First-principles data

Calculations on a (100) slab of Sc2MnRh3 in Cmmm (t_film = 8.7 Å) with HSE06 (remark: doubtful: it includes the strain energy of another functional's geometry) yield a surface energy of 1.9 J/m2.
With r²SCAN, we obtain for a (100) slab of AlSb in P42/mnm (t_film = 11.2 Å) a surface energy of 0.4 J/m2.
With r²SCAN, we obtain for a (110) slab of YZrZn2 in P4/mmm (t_film = 7.2 Å) a surface energy of 1.4 J/m2.
With HSE06, we obtain for the (11-20) surface of Mg4Pt2InAl in P-6m2 (11.2 Å film) (remark: doubtful: it includes the strain energy of another functional's geometry) a surface energy of 1.1 J/m2.
With HSE06, we obtain for a (010) slab of V7Ru5 in Cmmm (t_film = 6.3 Å) (remark: doubtful: it includes the strain energy of another functional's geometry) a surface energy of 2.7 J/m2.
With PBEsol, we obtain for a (100) slab of Pt4Ag in I4/m (t_film = 9.4 Å) a surface energy of 2.1 J/m2.
With HISS, we obtain for a (001) slab of PdAu2Zn6 in C2/m (t_film = 7.8 Å) (remark: doubtful: it includes the strain energy of another functional's geometry) a surface energy of 1.2 J/m2.
With rev-vdW-DF2, we obtain for a (100) slab of PtCu3 in I4/mmm (t_film = 5.6 Å) (remark: doubtful: it includes the strain energy of another functional's geometry) a surface energy of 2.0 J/m2.
Calculations on a (001) slab of YCu4P2 in P42/mnm (t_film = 3.7 Å) with r²SCAN yield a surface energy of 1.3 J/m2.
Calculations on a (11-20) slab of NaLuSe2 in R-3m (t_film = 4.0 Å) with PET-OMAD-S (machine-learned potential) yield a surface energy of 0.5 J/m2.
With LDA, we obtain for a (11-20) slab of Ru5Pt in P-6m2 (t_film = 6.8 Å) (remark: doubtful: it includes the strain energy of another functional's geometry) a surface energy of 3.8 J/m2.
Calculations on the (11-20) surface of Au3In3Sb in R-3 (8.3 Å film) with PBEsol yield a surface energy of 0.4 J/m2.
With LDA, we obtain for a (101) slab of tetragonal TlS in I4/mcm (t_film = 5.1 Å) (remark: doubtful: it includes the strain energy of another functional's geometry) a surface energy of 0.3 J/m2.
With PBEsol, we obtain for a (001) slab of SrMgAu in Pnma (t_film = 17.8 Å) a surface energy of 0.7 J/m2.
With EAM (force field), we obtain for a (110) slab of Au4Al3 in I4/mmm (t_film = 7.3 Å) a surface energy of 0.9 J/m2.
With PET-OMat-S (machine-learned potential), we obtain for a (100) slab of AgAlS2 in Pna21 (t_film = 16.4 Å) a surface energy of 0.4 J/m2.